Simulation summary

Al6PdGe2 (P-62m) by GGA-PBEsol -> density of states within about 0.2 eV of the Fermi level 0.317 states/eV per atom, shear modulus (Hill average) 35.95 GPa, Young's modulus (Hill average) 95.05 GPa, elastic constant C11 140.7 GPa, elastic constant C12 82.48 GPa, elastic constant C13 58.81 GPa
AgCuZn2 (I-4m2) by SCAN -> density of states within about 0.2 eV of the Fermi level 0.224 states/eV per atom, mean Fermi velocity 12.64 10⁵ m/s
TaV2 (I4/mmm), on the lattice of ZrV2 by r²SCAN -> density of states within about 0.2 eV of the Fermi level 1.644 states/eV per atom, mean Fermi velocity 3.148 10⁵ m/s, Drude plasma energy (mean over directions) 5.483 eV, Drude plasma energy (in the basal plane) 6.018 eV, Drude plasma energy (along c) 4.212 eV, resistivity times mean free path, ρλ (mean over directions) 5.793 10⁻¹⁶ Ω m²
WMo (Fd-3m) by HSE03 (remark: doubtful) -> density of states within about 0.2 eV of the Fermi level 0.458 states/eV per atom, mean Fermi velocity 4.882 10⁵ m/s